Simulation summary

Calculations on the gas-phase insertion Pt(CH3)3Cp + SiF2 → Pt(SiF2CH3)(CH3)2Cp with transition-state theory with Eckart tunneling on PW6B95-D3(BJ)//ωB97X-D3(BJ) (remark: the same calculation in ωB97M-V missed its lab check on rates; spin-contaminated; may be far slower at low pressure) yield a log10 k at 100 °C (high-pressure limit, k in cm³ molecule⁻¹ s⁻¹) of -27.4, a log10 k at 200 °C (high-pressure limit, k in cm³ molecule⁻¹ s⁻¹) of -24.8, a log10 k at 300 °C (high-pressure limit, k in cm³ molecule⁻¹ s⁻¹) of -23.0 and a log10 k at 400 °C (high-pressure limit, k in cm³ molecule⁻¹ s⁻¹) of -21.7.
With r²SCAN with semicore states, we obtain for an O atom (bonded to 3 In and 1 Zn at 2.01 to 2.21 Å) in amorphous mixed oxide of indium, gallium and zinc in the atomic proportions 3:1:1 (defect-free, quenched sample 5) (remark: such values missed their lab check; a learned potential made the glass) an electric quadrupole coupling constant C_Q of the O-17 nucleus of -1.65 MHz.